Simulation summary

r2SCAN+rVV10 run on tetragonal (P4mm) BaTiO3(001) sandwiched between short-circuited Fe(001) electrodes, 16 cation planes thick, ending in TiO2 below and BaO above, bcc Fe strained to fit the film, abrupt single-domain model, polarized away from the top interface, reached by spontaneous reversal from the opposite polarity (remark: not checked against measurements; carriers spilled into the film in r2SCAN+rVV10, so barriers and fields reflect a pinned band edge, not the interface) finished: out-of-plane zero-field polarization of the structure in the film's middle = 32.7 μC/cm², electric displacement field in the film's middle = 32.7 μC/cm²
r2SCAN+rVV10 run on shorted ferroelectric capacitor with P4mm PbZr0.5Ti0.5O3(001) meeting the terminal Ir plane of IrAl(001) at both interfaces, 17 cation planes thick, ending in (Zr,Ti)O2, ordered alloy, CsCl-type IrAl strained to fit the film, abrupt single-domain model (remark: not checked against measurements; the electrode is strained by up to 5.7%; carriers spilled into the film in r2SCAN+rVV10, so barriers and fields reflect a pinned band edge, not the interface) finished: out-of-plane zero-field polarization of the structure in the film's middle = 74.8 μC/cm²
r2SCAN+rVV10 run on short-circuited ZrB2(0001)/Zn0.67Mg0.33O(0001)/ZrB2(0001) capacitor with a wurtzite film and B-terminated electrodes, monodomain layer 8 cation planes thick, lower-fraction cation ordered into zigzag chains, abrupt junctions, ZrB2 (AlB2 prototype) strained to be commensurate with the layer (remark: not checked against measurements; carriers spilled into the film in r2SCAN+rVV10, so barriers and fields reflect a pinned band edge, not the interface) finished: out-of-plane zero-field polarization of the structure in the film's middle (counted from the layered hexagonal structure) = 88.4 μC/cm², electric displacement field in the film's middle = 93.0 μC/cm²
r2SCAN+rVV10 run on a shorted capacitor of tetragonal (P4mm) PbZr0.5Ti0.5O3 (001) between Ni(001) electrodes, 16 cation planes thick, ending in (Zr,Ti)O2 below and PbO above, ordered alloy, fcc Ni strained to fit the film, single domain, polarized away from the top interface (remark: not checked against measurements; an interface reacted; carriers spilled into the film in r2SCAN+rVV10, so barriers and fields reflect a pinned band edge, not the interface) finished: out-of-plane zero-field polarization of the structure in the film's middle = 74.2 μC/cm², electric displacement field in the film's middle = 72.0 μC/cm²
r2SCAN+rVV10 run on a shorted capacitor of wurtzite Zn0.67Mg0.33O (0001) between Al-ended NiAl(001) electrodes, 8 cation planes thick, ordered alloy with zigzag chains of the rarer cation, CsCl-type NiAl strained to fit the film, single domain (remark: not checked against measurements; an interface reacted; carriers spilled into the film in r2SCAN+rVV10, so barriers and fields reflect a pinned band edge, not the interface) finished: out-of-plane zero-field polarization of the structure in the film's middle (counted from the layered hexagonal structure) = 84.0 μC/cm²
r2SCAN+rVV10 run on ferroelectric Pca2_1 Hf0.5Zr0.5O2(001) film sandwiched between Ti-terminated TiN(111) electrodes under short-circuit conditions, 8 cation planes thick, ordered alloy, rock-salt TiN strained to fit the film, abrupt single-domain model, polarization counted from cubic fluorite, with La in place of all the outermost cations and 1/2 O removed for each outermost cation at its top interface, polarized toward the top interface (remark: not checked against measurements) finished: out-of-plane zero-field polarization of the structure in the film's middle (counted from cubic fluorite) = 54.3 μC/cm², out-of-plane strain in the film's middle (relative to the bulk at the same in-plane lattice) = 0.0 %, mean out-of-plane polar cation-anion offset in the bulk = 0.29 Å
r2SCAN+rVV10 run on Pt(111)/w-Al0.67Sc0.33N(0001)/Pt(111) capacitor in short circuit, film 8 cation layers thick, zigzag-chain ordering of the rarer cation, fcc Pt coherently strained to the film, abrupt monodomain model, top electrode's interface-facing metal layer fully substituted by Nb, P pointing away from the bottom interface (remark: not checked against measurements; an electrode reconstructed) finished: out-of-plane zero-field polarization of the structure in the film's middle (counted from the layered hexagonal structure) = 105.3 μC/cm², electric displacement field in the film's middle = 104.9 μC/cm², out-of-plane strain in the film's middle (relative to the bulk at the same in-plane lattice) = -0.2 %
r2SCAN+rVV10 run on Pt(111)/w-AlN(0001)/Pt(111) capacitor in short circuit, 8 cation planes thick, fcc Pt strained to fit the film, abrupt single-domain model, with 1/3 H added for each outermost cation at its top interface, polarized toward the top interface (remark: not checked against measurements; an electrode reconstructed) finished: out-of-plane zero-field polarization of the structure in the film's middle (counted from the layered hexagonal structure) = 135.0 μC/cm², electric displacement field in the film's middle = 134.7 μC/cm², out-of-plane strain in the film's middle (relative to the bulk at the same in-plane lattice) = 0.1 %